Simulation summary

DFT-r2SCAN predicts that the recoil ejection of HfCl(OH2) from the surface of amorphous HfO2 with 6.7 OH per nm², then modified (added HCl: 3.3 per nm²) (kick along the outward normal to the group fragment of 1 Hf, 1 Cl, 1 O and 2 H as a whole, which has 5 Hf-O bonds to the surface and whose Hf lies 2.37 Å below the highest atom, 1.19 nm² cell at 0 K) (remark: a learned potential made the glass; on a coarse k-mesh that may miss the band edges) has a calculated initial band gap of the slab (before the kick) of 4.43 eV.